Computed values

Zn substituting for Al at the 180° domain wall on (11-20) in wurtzite AlN, wall: armchair IDB, defect charge: -1, wall area per defect: 107 Å²; r2SCAN+rVV10; shortest Zn bond length at the most stable site at the domain wall: 2.01 Å; net Bader charge of Zn at its preferred position at the wall: 1.09 e; minimum bond length at Zn in the domain where the defect is lowest in energy: 2.01 Å; AIM charge of Zn (Bader partitioning) in the domain of lowest energy: 1.09 e